formula & space group & theory & remark & result \\
\hline
Lu2Nb2O7 & No. 227 & DFT (r2SCAN) & - & modulus of elasticity in shear 90.0 GPa; E 234 GPa; Poisson's ratio 0.30; density 8.10 g/cm3; inverse volume compressibility 196 GPa; universal elastic anisotropy (AU) 0.28 \\
Cl6NaPbRb & No. 149 & r2SCAN+rVV10 & - & modulus of the chlorine nuclear quadrupole coupling e²Qq/h 37.5 MHz; highest Cl NQR frequency 18.8 MHz \\
Cu11O24Y6 & No. 2 & DFT (r2SCAN) & - & magnetization M 0.07 μ_B/atom \\
V6Cr5Co & Immm & DFT (r2SCAN) & - & μ0M 0.16 T; spin polarization P at the Fermi energy -55 % \\
MgCu2Au2 & C2/m & DFT (r2SCAN) & - & atomic volume 15.1 A^3/atom \\
La3PaRb4Te8 & No. 166 & r2SCAN+rVV10 & - & atomic volume 39.9 A^3/atom \\
Al2B2Fe & No. 127 & DFT (r2SCAN) & - & nearest-neighbour B–B distance 1.70 angstrom; Fe–B nearest-neighbor distance 2.23 angstrom; Al–B nearest-neighbor distance 2.24 angstrom \\
Br6HOsRb & No. 1 & r2SCAN+rVV10 shifted to the HSE06 gap & - & refractive index at 589 nm in a direction 25° from the b axis 1.96; refractive index n for 589 nm light polarised at 36° to the c axis 2.34; n(589 nm) at 48° from the a axis 2.53 \\
NaNpO6Pb2 & No. 14 & DFT (r2SCAN) & - & effective mass of holes at 7° to the a-axis 1.4 m_e; mh* (∥ b) 3.4 m_e; effective mass of holes at 7° to the ab-plane normal 3.6 m_e \\
Cu2Se5Sr2Zr & No. 12 & DFT (r2SCAN) & - & bulk-to-shear modulus ratio 1.91; vl 3.99 km s⁻¹; sound velocity vT (shear mode) 2.21 km s⁻¹; mean sound velocity vm 2.47 km s⁻¹; Debye temperature 256 K; κph,min 0.57 W/m·K \\
AgAsO6Sb & No. 15 & DFT (r2SCAN) & - & Bader partial charge averaged over Ag sites 1.15 e; Bader partial charge averaged over Sb sites 3.05 e; Bader partial charge averaged over As sites 2.85 e; Bader partial charge averaged over O sites -1.18 e \\
In2Se2Te2Zn & No. 1 & r2SCAN+rVV10 & - & DOS effective mass md* of the conduction band 0.14 m_e; 300 K effective density of conduction-band states NC 1.3e+18 cm^-3; energy separation to the next conduction band 0.84 eV; mh 0.42 m_e; density of states effective mass of holes 0.82 m_e; effective density of states for holes at T = 300 K 1.8e+19 cm^-3 \\
Cl6LiRb2V & No. 12 & r2SCAN+U & - & μ0M 0.093 T \\
Cs4ZnBi2 & C2221 & r2SCAN+rVV10 & - & Bi 6p electron count per atom (filled states) 4.6; normalized first moment of the occupied Bi 6p projected density of states about the VBM -0.93 eV \\
Ga7La2Ni & No. 99 & DFT (r2SCAN) & metallic, and in good metals electrons carry most of the heat & bulk-to-shear modulus ratio 1.88; vl 4.49 km s⁻¹; sound velocity vT (shear mode) 2.50 km s⁻¹; mean sound velocity vm 2.79 km s⁻¹; Debye temperature 308 K; κph,min 0.73 W/m·K \\
C14H12N2S4 & No. 14 & r2SCAN+rVV10 & - & average atomic basin volume of carbon from Bader analysis 10.4 Å³; average atomic basin volume of hydrogen from Bader analysis 6.3 Å³; average atomic basin volume of nitrogen from Bader analysis 16.4 Å³; average atomic basin volume of sulfur from Bader analysis 24.2 Å³ \\
Bi4La2O9 & No. 5 & r2SCAN with spin–orbit coupling & - & spin splitting of the valence band 6 meV; valence-band spin-splitting coefficient α 0.07 eV Å; conduction-electron spin splitting 5 meV \\
CaCuLaPt & No. 216 & DFT (r2SCAN) & - & R(450 nm) 40 %; R(550 nm) 53 %; R(633 nm) 43 %; R(650 nm) 42 % \\
Rh5ScZr2 & No. 55 & DFT (r2SCAN) & - & position of the reflectivity dip 460 nm; minimum reflectance of the dip 50 % \\
BaO4SiZn & No. 8 & r2SCAN shifted to the HSE06 gap & - & refractive index n for 589 nm light polarised at 12° to the c axis 1.69; refractive index at 589 nm for light polarized along b 1.70; n(589 nm) at 46° from the a axis 1.71 \\
CuPdPtTi & No. 216 & DFT (r2SCAN) & - & plasma frequency 5.14 eV; root mean square (RMS) electron velocity on the Fermi surface 4.95 ×10⁵ m/s; ρ0 × λ 9.40 ×10⁻¹⁶ Ω m² \\
Au2GeSr2 & No. 12 & DFT (r2SCAN) & - & elastic tensor component C44 18.8 GPa; elastic tensor component C55 22.4 GPa; elastic tensor component C66 17.1 GPa; elastic tensor component C15 -5.9 GPa; elastic tensor component C25 -4.9 GPa; elastic tensor component C35 -11.7 GPa \\
Sr3YbIrO6 & R-3c & hybrid DFT (HSE06) & - & largest absolute integrated magnetization in any Yb atomic sphere 0.97 Bohr magnetons \\
AlHfRuSc & No. 99 & DFT (r2SCAN) & - & Hf–Ru nearest-neighbor distance 2.77 angstrom; Sc–Ru nearest-neighbor distance 2.81 angstrom; Hf–Al nearest-neighbor distance 2.90 angstrom \\